Calculated properties

When InAlP2S8 (No. 16) is calculated with optB86b-vdW, the heat of formation is -0.43 eV/atom. When LiTl2InF6 (No. 225) is calculated with hybrid DFT (HSE06), the cell volume per atom is 15.4 Å³/atom.